DFT results

## gaseous Ti(GeH3)Cl3⁻, doublet, anion of: trichloro(germyl)titanium
ωB97X-D3(BJ) results
R_Ti–Ge: 2.598 Å
shortest distance from the central titanium atom to a ligand chlorine atom: 2.263 Å
longest center-to-ligand Ti–Cl distance: 2.281 Å
minimum bond angle θ(Cl–Ti–Cl): 108 degrees
largest ∠Cl–Ti–Cl: 120 degrees
min ∠Cl-Ti-Ge: 101 degrees